Simulation summary

Formula, System, Method, Remark, Share of the named motion in the band [%]
hydroxylated (101) face of α-cristobalite SiO2 with 4.9 OH nm⁻² present as single silanols, "band of the wag of CH2 bonded to C and Zn (mixed with the rock of CH3 bonded to C; one mode per cell) at the reacting site after the step O-SiMe3* + ZnEt2 → O-ZnEt* + SiMe3Et (earlier: SiMe3(NMe2) binds at O-H and loses NMe2 as HNMe2), in-plane cell area of 1.6 nm²", r²SCAN+rVV10, the product may have lower forms, 53